According to r²SCAN, an O atom (bonded to 3 Ga; 2.57 Å from the defect) at an O vacancy holding two H (charge 0; as two H on metals; the missing O was bonded to 1 In, 1 Ga and 1 Zn; nearest metals Ga at 1.8 Å, Zn at 2.2 Å, In at 2.3 Å, Zn at 2.8 Å and Ga at 3.6 Å) in a-InGaZnO4 (remark: not checked against measurements; a learned potential made the glass; includes a lasting rearrangement of the glass; with the core hole its sign may differ) has an initial-state O 1s core-level shift (CLS) from the mean O binding energy in the defect-free film of 0.46 eV and an initial-state O 1s core-level shift (CLS) from the same atom's binding energy in the pristine structure of -0.28 eV.